Calculated properties

At the RPBE//rev-vdW-DF2 level, the Ir(100) surface step *Ir(acac)2 → *Ir(CH$_{3}$C(O)CHC(CH$_{2}$)O)(acac) + *H (acac: acetylacetonate) (remark: this method puts whole depositions too far uphill) shows a reaction energy (each species adsorbed separately) of -0.40 eV.

At the harmonic transition-state theory on optB88-vdW//rev-vdW-DF2 level, the reaction Ru(dmbd)(CO)3* → Ru(CO)3* + dmbd* on Al-terminated RuAl(100) precovered with 1.9 CH3CH(CH2)CH3 per nm² (1.61 nm² cell, dmbd: 2,3-dimethylbutadiene) (remark: the same calculation in rev-vdW-DF2 missed its lab check on clean surfaces' barriers; DFT didn't follow the whole path; may be too fast, as any rise to the separated fragments isn't counted) shows a log10 of the forward rate constant in s⁻¹ (200 °C) of 9.1, a log10 of the forward rate constant in s⁻¹ (300 °C) of 9.9 and a log10 of the forward rate constant in s⁻¹ (400 °C) of 10.4.

At the PBEsol on rescaled r2SCAN geometries level, B trapped at a vacancy of Al in TiAlN2 (space group I41/amd) (B next to 3 N, one Ti atom moved from its own site to a site of Al, including the vacancy's formation, B taken from B2H6 with release of H2, removed Al referred to the pure element) (remark: not checked against measurements) shows a solution energy (without zero-point energy) of 2.57 eV and a solution energy (with zero-point energy from r2SCAN) of 2.28 eV.

At the r2SCAN on r2SCAN+rVV10 geometries level, a C atom (in C12H33HfN4, which has no bond to the surface; bonded to 3 H and N; C-N 1.46 Å) of reacted Hf(NEtMe)4 (turned into C12H33HfN4 (with H from the slab, with no bond to the surface)) on H/Ru(0001) (1 ML, fcc hollow) (surface coverage 0.63 nm⁻²) (remark: other products may be lower) shows a Bader charge of C (ground state) of 0.35 e.

At the HSE06 on r2SCAN geometries level, an O atom (bonded to 2 In and 2 Ga at 1.84 to 2.43 Å) in amorphous oxide of In and Ga in the atomic ratio 2:1 (pristine, quenched model 4) (remark: such values missed their lab check; a learned potential made the glass) shows a quadrupole coupling C_Q of ¹⁷O of 2.99 MHz.

According to HSE06, a near-interfacial V_Si center in a Si$_{3}$N$_{4}$-on-Si(111) stack (0.7 Å into the Si from interface 1, at a site bonded to 1 N + 3 Si) (remark: one site in one model; shallow levels aren't counted; a nearby site is lower; a lower state of another sort isn't counted; the defect moves or rebonds away from this site; includes a wider rearrangement of the stack) has a stable charge with the Fermi level at the VBM of Si of 2 e and a stable charge with the Fermi level at the CBM of Si of -1 e.

According to PW6B95-D3(BJ)//ωB97X-D3(BJ), the gas-phase protolysis Pt(MeCp)(CH3)3 + PH3 → Pt(CH3)3(PH2) + MeCpH (MeCpH: 1-methylcyclopentadiene) (remark: the same calculation in ωB97M-V missed its lab check on activation energies) has an activation enthalpy at 298 K (from separated reactants, singlet path) of 86.9 kJ/mol.

According to ωB97M-V/SMD//B3LYP-D4, the aqueous-phase reaction between HF and Si(OH)(GeH$_{3}$)$_{2}$(SiH$_{3}$) forming SiF(OH)(GeH$_{3}$)(SiH$_{3}$) and GeH$_{4}$ (1 molar in pure water, molecules treated as undissociated, explicit solvent omitted) (remark: checked against only a few measurements; the continuum hydrates HF too weakly) has a Gibbs energy of reaction at 25 °C of -119.0 kJ/mol and an electronic energy of reaction of -110.1 kJ/mol.

According to r2SCAN with HSE06 band edges, Nb on Y's site in rhombohedral YOF (space group R-3m) (remark: the carriers may be the host's own; a charge may not be stable; a further charge may be stable) has a lowest stable charge of -3 e.

According to HSE06, gallium-site boron adjacent to a gallium vacancy defect in ZB GaAs (charge 0, spin 3/2, about Cs symmetry, nucleus: As with 3 Ga at 2.45 to 2.46 Å, 4.33 Å from the atom with the most spin) (remark: the ground state is unsure; rough, as it's sensitive to the k-mesh) has a quadrupole coupling eQVzz/h of ⁷⁵As of 120 MHz and a field-gradient asymmetry η of 0.09.

According to rev-vdW-DF2, atomic Ta on Al-terminated Al$_{3}$Ta(110) with 17.9 Ta per nm² preadsorbed (surface cell area 1.4 nm²) has a shortest bond from adsorbate Ta to surface Ta of 2.63 Å.

According to r2SCAN-D4/SMD//B3LYP-D4, Si-Si bond cleavage in SiH$_{2}$(SiH$_{3}$)-SiH$_{3}$ (a cluster model of silicon) by HF$_{2}$⁻ in aqueous solution (etchant 1 mol dm⁻³, 1 additional explicit solvent water, associative mechanism) (remark: this method missed its lab check; the change with temperature is unreliable; with so few waters the barrier may be far off) has a log10 of the Eyring rate per bond in s⁻¹ (80 °C, 1 mol/L of etchant) of -3.4.

At the B3LYP-D4/C-PCM with no outer waters level, the aqueous [Hf(C$_{4}$H$_{6}$NO$_{4}$)(OH)$_{3}$(H$_{2}$O)$_{2}$] complex (distorted octahedral, singlet, ligand bound by 1 carboxyl O, protonated at amine N; ligand, in any protonation state: L-aspartate) shows a highest harmonic wavenumber of 3854 cm-1.

At the PBEsol level, the band of the O-H stretch of hydrogen-bonded OH bonded to Si (one mode per cell) at the reacting site after the step O-HfI3* + NH3 → O-HfI2(NH2)* + HI (earlier: HfI4 binds at O-H and loses I as HI) on Q³ α-cristobalite SiO$_{2}$(101) surface (4.9 SiOH nm⁻²) (cell area 1.6 nm²) (remark: not checked against measurements; another conformer than in r2SCAN+rVV10; the product may have lower forms; rough, from few k-points) shows an infrared intensity (per cell, summed over both in-plane directions) of 2400 km/mol.

According to RPBE//rev-vdW-DF2, RhCl(PF3)2* on B-precovered Rh(111), 23.5 B nm⁻² (1.57 nm² cell) (remark: the same calculation in rev-vdW-DF2 missed its lab check on clean surfaces; the surface itself rearranges; a bond is so stretched that an adsorbate may be little more than its pieces; the layer rearranges into a higher form than its reference, and a lower one may exist; it may split as it lands; the layer has a lower arrangement that the search missed; the search may have missed a lower arrangement of the layer) has an adsorption energy (negative if bound) of -2.58 eV.

According to PW6B95-D3(BJ)//ωB97X-D3(BJ), the gas-phase reaction Al(C$_{2}$H$_{5}$)(OH)$_{2}$ + H$_{2}$O → Al(OH)$_{3}$ + C$_{2}$H$_{6}$ (remark: the same calculation in ωB97M-V missed its lab check on activation energies) has an activation enthalpy at 298 K (from separated reactants, singlet path) of -5.1 kJ/mol.